Simulation summary

| crystal | symmetry | case | functional | remark | result |
|---|---|---|---|---|---|
| A15 V3Ir | - | substitutional antimony impurity at the iridium site, substitution level 1/8 | r²SCAN | - | average DOS within approximately ±0.4 eV of the Fermi level 0.806 states/eV per atom |
| 4Hb-tantalum diselenide | P63/mmc, No. 194 | substitutional palladium impurity at the tantalum site (site 2 of 2), substitution level 1/12 | r²SCAN | - | average DOS within approximately ±0.4 eV of the Fermi level 0.569 states/eV per atom |
| Nb3Ru | Pm-3n, No. 223 | - | r2SCAN+SOC | - | average DOS within approximately ±0.4 eV of the Fermi level 0.701 states/eV per atom |
| CrCo7 | Fm-3m, No. 225 | neutral vacant cobalt site (next to 10 Co and 2 Cr), periodic cell with 32 atoms | r²SCAN | - | average DOS within approximately ±0.4 eV of the Fermi level 0.923 states/eV per atom; spin polarization ratio near the Fermi energy -10.58 %; net μ_spin per cell 53.12 Bohr magnetons; maximum local spin moment 2.159 Bohr magnetons |
| In3GaP2Sb2 | Pm, No. 6 | substitutional aluminum impurity at the indium site (site 1 of 3), substitution level 1/12 | HSE06 | - | average DOS within approximately ±0.4 eV of the Fermi level 0.049 states/eV per atom |
| Ti10PtSb5 | I422, No. 97 | neutral vacant titanium site (6-fold site), periodic cell with 32 atoms | OFR2 | - | average DOS within approximately ±0.4 eV of the Fermi level 0.977 states/eV per atom |
| Mg2Ta2Ir3 | R-3m, No. 166 | substitutional ruthenium impurity at the iridium site (11-fold site), substitution level 1/12 | r2SCAN-L | - | average DOS within approximately ±0.4 eV of the Fermi level 0.385 states/eV per atom |
| Sc5Ge3 | Fmmm | Mn substituting for Sc (14-fold site), 1 in 20 | r²SCAN | doubtful: the cells may be in different spin or electronic states, so their differences needn't come from the stated change | average DOS within approximately ±0.4 eV of the Fermi level 0.788 states/eV per atom |
| molybdenum triboride | R-3m, No. 166 | substitutional sulfur impurity at the boron site, substitution level 1/24 | PBEsol | - | average DOS within approximately ±0.4 eV of the Fermi level 0.246 states/eV per atom |
| Ti3Zn | Pm-3m, No. 221 | - | HSE06 | - | average DOS within approximately ±0.4 eV of the Fermi level 0.812 states/eV per atom |
| Sn3TeSe3 | P21/m, No. 11 | - | LDA | - | average DOS within approximately ±0.4 eV of the Fermi level 0.375 states/eV per atom |
| ScNb2B6 | P-31m, No. 162 | neutral vacant scandium site, periodic cell with 54 atoms | OFR2 | - | average DOS within approximately ±0.4 eV of the Fermi level 0.196 states/eV per atom |